AgVO₂(OH)₂ (C2/c) was studied in r2SCAN+rVV10, where its formation energy equals -1.49 eV per atom.
Within r2SCAN+rVV10, AcNbO₄ (P2/c) is found to have a formation energy of -3.45 eV per atom.